Simulation summary

[r2SCAN] Ba₄O₁₀Ti₃ [#42]: vibrational free energy at 50 K = 56 meV per atom, vibrational free energy at 100 K = 54 meV per atom, vibrational free energy at 200 K = 43 meV per atom, vibrational free energy at 298 K = 24 meV per atom, vibrational free energy at 600 K = -74 meV per atom, vibrational free energy at 1000 K = -259 meV per atom